DFT results

| compound | space group | system | method | remark | result |
|---|---|---|---|---|---|
| O interstitial in amorphous In-Zn-O (In:Zn = 1:3) | - | at a site where it rests at charge 0 as a peroxide ion, with O bonded to Zn at 1.99 Å, In at 2.20 Å, In at 2.52 Å, and O bonded to Zn at 1.95 Å, In at 2.14 Å | r²SCAN | a learned potential made the glass; not checked against measurements, and a related check on crystals missed; a single hole may be bound too weakly; one site in one model | (−1/0) thermodynamic transition level below the conduction band edge 0.20 eV; (−2/−1) thermodynamic transition level below the conduction band edge 0.38 eV; (−1/0) thermodynamic transition level above the valence band edge 0.82 eV; (−2/−1) thermodynamic transition level above the valence band edge 0.63 eV |
| splitting of molecularly adsorbed N₂ into 2 N adatoms on Ni/Si-terminated NiSi(111) | - | - | optB88-vdW//rev-vdW-DF2 | the same calculation in rev-vdW-DF2 missed its lab check | forward barrier Ea,fwd, referenced to the adsorbed reactant 1.00 eV; saddle-point energy with respect to the gaseous reactant 0.76 eV |
| Σ61 (954)[-111] symmetric tilt grain boundary in bcc Mo | - | - | RPBE | not checked against measurements | interfacial work of separation 4.24 J/m² |
| monoclinic HfO2 | P21/c | interstitial Fe, charge -1, spin 1/2, about C1 symmetry, nucleus: Fe with 4 O at 1.95 to 2.20 Å and 5 Hf at 2.55 to 2.74 Å, part of the defect and with the most spin | r²SCAN on HSE06 geometries | - | Voronoi spin population of the atom 1.419 electrons |
| amorphous HfO₂ on an amorphous SiO₂ substrate | - | Si atom (bonded to 4 O at 1.62 to 1.63 Å; 5.2 Å into the amorphous SiO2 from the interface) in a stack | HSE06 | one small model of the interface | silicon partial atomic charge (IAO scheme, ground state) 1.84 e |
| gas-phase reaction e + PbBr → Pb⁺ + Br + 2e | - | - | CCSD(T)//ωB97X-D3(BJ) | not checked against measurements | thermodynamic energy threshold E_thr at 0 K 9.75 eV |
| the reaction Ti(CH3)2* → Ti(CH3)* + CH3* on Al-terminated Al3Ti(110) | - | - | optB88-vdW//rev-vdW-DF2 | this method puts whole depositions too far uphill | ΔE of reaction with adsorbates at infinite separation 0.63 eV |
| cleavage of fluorine from surface-bound SiCl₃F, with SiCl₃ and F both staying adsorbed, on Mo₃Si(110) terminated by silicon | - | - | harmonic transition-state theory on RPBE//rev-vdW-DF2 | DFT didn't follow the whole path; the reactant is unbound in this method, so this means little | log10(k1/s⁻¹), forward step, T = 200 °C 4.8; log10(k1/s⁻¹), forward step, T = 300 °C 6.1; log10(k1/s⁻¹), forward step, T = 400 °C 7.0 |
| reaction MoO(OH)Br2* → MoO2Br2* + H* on β-Mo2N(001) | - | - | non-spin-polarized r²SCAN+rVV10//rev-vdW-DF2 | the same calculation in rev-vdW-DF2 missed its lab check; these minima needn't be the lowest | forward activation energy from the local minimum immediately preceding the transition state 0.942 eV; transition-state energy relative to the local minimum just after it on the reaction path 0.732 eV |
| amorphous InGaZnO4 of low density (5.53 g/cm³) | - | O atom (bonded to 1 In, 1 Ga and 1 Zn; 3.95 Å from the defect) at an O vacancy holding one H (charge -1; as H on metal; the missing O was bonded to 3 In and 1 Ga; nearest metals Zn at 1.4 Å, In at 1.8 Å, In at 2.3 Å, Ga at 3.0 Å and Ga at 3.5 Å) | HSE06 on r²SCAN geometries | such values missed their lab check; a learned potential made the glass; metals trap two of the electrons, and in HSE06 such forms are almost never as stable as charge +1; includes a lasting rearrangement of the glass | ¹⁷O quadrupole coupling C_Q (eQV_zz/h) 4.85 MHz |
| gas-phase oxidative addition Ir(EtCp) + NH3 → IrH(EtCp)(NH2) | - | - | PW6B95-D3(BJ)//ωB97X-D3(BJ) | the same calculation in ωB97M-V missed its lab check on activation energies; strong spin-orbit coupling is left out | enthalpy of the singlet transition state relative to the separated reactants at 298 K -79.1 kJ/mol |
| gaseous ScMe3 | - | name: trimethylscandium | CCSD(T)//ωB97X-D3(BJ) | not checked against measurements | vertical IE 8.99 eV; adiabatic ionization energy (AIE) 8.23 eV; electron affinity at the fixed neutral geometry 0.44 eV; adiabatic electron affinity 0.71 eV; anion VDE 0.84 eV |
| aqueous conversion of [TiO(C2O4)(OH)2]²⁻ (square pyramidal, singlet, ligand bound by 2 carboxyl O) to [Ti(C2O4)(OH)4]²⁻ (octahedral, singlet, ligand bound by 2 carboxyl O) | - | balanced by liquid water; ligand, in any protonation state: oxalate | ωB97M-V/SMD//B3LYP-D4 with 12 explicit outer waters and a learned potential's vibrations | not checked against measurements; unsure by about 10 kJ/mol | ΔG°(25 °C) 13.0 kJ/mol |
| AlSb (aluminum antimonide) | - | N(Sb), using elemental reference phases for the atomic chemical potentials | rev-vdW-DF2 with HSE06 band edges | not checked against measurements | defect formation energy with EF halfway between the VBM and CBM -0.10 eV; ground-state defect charge for EF − EV = Eg/2 0.00 e |
| methylated amorphous SiO₂ with 2.8 Si-CH₃/nm² and 1.4 OH/nm² (model of SiOCH) | - | reaction O-[C3H9Si]* + SiH2(NEt2)2 → O-SiH2(NEt2)* + [C3H9Si]NEt2 (SiH2(NEt2)2 = bis(diethylamino)silane) at a full inhibitor layer of (dimethylamino)trimethylsilane (bound by SiMe3(NMe2) + H* → SiC3H9* + C2H7N; 0.7 per nm²), at a gas pressure of 10 Pa, in a 1.45 nm² simulation cell | transition-state theory on optB88-vdW//r²SCAN+rVV10 | not checked against measurements; an unconfirmed saddle; one patch of a glass that a learned potential made; the slab may have a lower form; with estimated vibrations | common logarithm of the net per-site reaction rate in s⁻¹ at 150 °C, competition from other reactions ignored -14.8; common logarithm of the net per-site reaction rate in s⁻¹ at 250 °C, competition from other reactions ignored -12.6; common logarithm of the net per-site reaction rate in s⁻¹ at 350 °C, competition from other reactions ignored -11.2 |
| β-silicon nitride | - | Pt(Si), charge -3, spin 1/2, about C1 symmetry, nucleus: N with 3 Si at 1.70 to 1.82 Å, 3.02 Å from the atom with the most spin | DD-PBE0 on HSE06 geometries | - | ¹⁴N Fermi contact hyperfine constant 4.41 MHz; axial part b of the ¹⁴N hyperfine interaction (A∥ = a_iso + 2b) 0.61 MHz; CQ(¹⁴N) -2.04 MHz; Voronoi spin population of the atom 0.012 electrons |